Calculated properties

Co$_2$Pd [No. 164], Zn$_{\mathrm{Co}}$, 25% Zn substitution by PBE => lattice constant a 2.670 Å, lattice constant c 6.331 Å, mean distance from the doped site to its 12 nearest neighbours 2.652 Å, change in volume per atom 3.611 %
(010)-oriented GdYGe$_2$ surface [No. 38], 4.3-Å-thick slab by PBEsol (remark: doubtful) => density of states within about 0.2 eV of the Fermi level 0.813 states/eV per atom, spin polarisation near the Fermi level -16.43 %
GdLuO3 [P3m1], Ca substituting for Lu, 16.7% Ca by PBEsol => lattice constant a 3.636 Å, lattice constant c 5.741 Å, mean distance from the doped site to its 4 nearest neighbours 2.269 Å, change in volume per atom 0.861 %
RhGe, (001) film, around 10 angstroms thick, outermost germanium swapped out for arsenic by WC => density of states within about 0.2 eV of the Fermi level 0.535 states/eV per atom
ordered Al$_{0.75}$Ga$_{0.25}$As$_{0.5}$Sb$_{0.5}$ [No. 25] by PBEsol => formation energy -0.2 eV per atom
BiSb3Se6, sheet by HSE06 => ionization potential 5.8 eV
InTe, sheet by PBEsol => electron affinity 4.1 eV
(11-20)-oriented rhombohedral Bi surface, 13.6-Å-thick slab by PBEsol => mean distance to the nearest neighbour 3.030 Å, distance between the film's outermost nuclei 11.10 Å, shortest distance between two atoms 3.024 Å